With r2SCAN, we obtain for the (010) NbVO5 surface [Cm] (t_film = 9.2 Å) a mean distance to the nearest neighbour of 1.735 Å, a distance between the film's outermost nuclei of 8.479 Å and a shortest distance between two atoms of 1.582 Å.
Calculations on the (100) orthorhombic PtSi surface (t_film = 5.6 Å) with PBEsol yield a mean distance to the nearest neighbour of 2.366 Å, a distance between the film's outermost nuclei of 4.512 Å and a shortest distance between two atoms of 2.351 Å.
With PBE, we obtain for the (010) ZrTi7N4 surface [Amm2] (t_film = 10.5 Å) a mean distance to the nearest neighbour of 2.058 Å, a distance between the film's outermost nuclei of 9.557 Å and a shortest distance between two atoms of 1.992 Å.
With PBE, we obtain for a sheet of B4C2SeS a mean distance to the nearest neighbour of 1.723 Å, a height between the outermost atoms of 2.865 Å, a lattice constant a of 2.913 Å, a lattice constant b of 5.036 Å, a mean distance from Se to its 3 nearest neighbours of 2.019 Å and a mean distance from S to its 3 nearest neighbours of 1.880 Å.
Calculations on the (110) Cs2TiCl4Br2 surface [Imm2] (t_film = 12.0 Å) with PBEsol yield a mean distance to the nearest neighbour of 2.649 Å, a distance between the film's outermost nuclei of 9.017 Å and a shortest distance between two atoms of 2.313 Å.
Calculations on the (11-20) GaAlAsSb surface [P3m1] (t_film = 4.2 Å) with r2SCAN yield a mean distance to the nearest neighbour of 2.449 Å, a distance between the film's outermost nuclei of 2.858 Å and a shortest distance between two atoms of 2.396 Å.
With PBEsol, we obtain for the (110) SnS surface [Pnma] (t_film = 3.8 Å) a mean distance to the nearest neighbour of 2.603 Å, a distance between the film's outermost nuclei of 2.766 Å and a shortest distance between two atoms of 2.575 Å.
With PBE, we obtain for the (001) IrPt4 surface [I4/m] (t_film = 7.9 Å) a mean distance to the nearest neighbour of 2.711 Å, a distance between the film's outermost nuclei of 5.830 Å and a shortest distance between two atoms of 2.683 Å.
Calculations on AlIn3 [I4/mmm] with PBEsol (remark: doubtful: the k-mesh, or the interpolation on it, may be too coarse) yield a mean distance to the nearest neighbour of 3.159 Å, a lattice constant a of 4.750 Å and a lattice constant c of 8.331 Å.
Calculations on a 2D sheet of Sn3S2Se4 [R3] (layer number N = 1) with r2SCAN+D3(BJ) yield a mean distance to the nearest neighbour of 2.638 Å, a height between the outermost atoms of 3.186 Å and a lattice constant a of 6.521 Å.
Calculations on the (11-20) Mg2CdZnO4 surface [R-3m] (t_film = 6.1 Å) with PBEsol yield a mean distance to the nearest neighbour of 2.035 Å, a distance between the film's outermost nuclei of 4.811 Å and a shortest distance between two atoms of 1.980 Å.
Calculations on the (110) rutile TiO2 surface [P42/mnm] (t_film = 13.0 Å) with r2SCAN yield a mean distance to the nearest neighbour of 1.865 Å, a distance between the film's outermost nuclei of 12.51 Å and a shortest distance between two atoms of 1.787 Å.
With PBE+D3(BJ), we obtain for a 2D sheet of Ta4MoS10 [Cm] (thickness of 2 layers) a mean distance to the nearest neighbour of 2.445 Å, a height between the outermost atoms of 9.137 Å and a mean spacing of the layers of 5.958 Å.
With PBEsol, we obtain for the (010) YSc2N3 surface [Immm] (t_film = 4.6 Å) a mean distance to the nearest neighbour of 2.154 Å, a distance between the film's outermost nuclei of 2.557 Å and a shortest distance between two atoms of 2.102 Å.
With PBE, we obtain for a 2D sheet of SnGeS2TeSe a mean distance to the nearest neighbour of 2.575 Å, a height between the outermost atoms of 3.970 Å, a lattice constant a of 3.657 Å, a lattice constant b of 12.98 Å, a mean distance from Se to its 3 nearest neighbours of 2.608 Å and a mean distance from Te to its 3 nearest neighbours of 2.922 Å.
With PBEsol, we obtain for the (010) BeVMn surface [Ama2] (t_film = 11.6 Å) (remark: doubtful) a mean distance to the nearest neighbour of 2.259 Å, a distance between the film's outermost nuclei of 10.33 Å and a shortest distance between two atoms of 2.147 Å.